{"formula": "theta-Al2O3", "sg": "C2/m", "case": "Mg on Al's site next to interstitial H, charge +1, spin 1/2, on the Al site with 6 O at a mean 1.93 Å, about C1 symmetry, nucleus: O with 3 Al at 1.76 to 1.90 Å, 2.94 Å from the atom with the most spin", "xc": "DFT-HSE06", "remark": "HSE06, which gave the structure, may spread the hole too far", "net p spin on the atom (in its PAW sphere) [electrons]": 0.036}